Within r2SCAN on r2SCAN+rVV10 geometries, an I atom (bonded to In of the surface) of reacted SiH2I2 (split into H2ISi (on In and P) and I (on In)) on InP(110) (clean surface) (θ = 0.68 nm⁻²) (remark: other products may be lower) is found to have a ground-state partial charge on I from Bader analysis of -0.49 e, a Bader charge on I in the core-hole state, including the charge of the hole of 0.14 e and a change in adsorbate Bader electron population from the ground state to the core-hole state (overestimates electron transfer) of 0.34.